Computed values

amorphous In-Ga-Zn oxide (In:Ga:Zn = 3:1:1), O atom (bonded to 3 In at 2.03 to 2.10 Å), defect-free, quenched sample 2 | r²SCAN with semicore states (remark: such values missed their lab check; a learned potential made the glass) | quadrupole coupling C_Q of ¹⁷O 4.93 MHz
ZrCo2Si2 [I4/mmm], (101) top surface, current in that plane and perpendicular to [010], single crystal with fully diffuse surfaces | r²SCAN + a Boltzmann size-effect model (remark: not checked against measurements; its bulk resistivity comes from a calculation that missed its lab check) | thin-film resistivity at 295 K (5 nm thick) 17.0 μΩ cm | thin-film resistivity at 295 K (10 nm thick) 12.9 μΩ cm | thin-film resistivity at 295 K (20 nm thick) 10.8 μΩ cm
gas-phase dissociative electron attachment e⁻ + NiCp2 → NiCp⁻ + Cp | ωB97M-V//ωB97X-D3(BJ) (remark: not checked against measurements; a ground state's spin is unsure) | thermochemical threshold energy at 0 K 2.77 eV
isolated GaN(100) slab of 6 cation planes built from the B1 (Fm-3m) phase, bare | r²SCAN+rVV10 (remark: not checked against measurements) | mean bond length of N bound to 5 cations (at the surface) 2.11 Å | mean Bader charge of N bound to 5 cations (at the surface) -1.65 e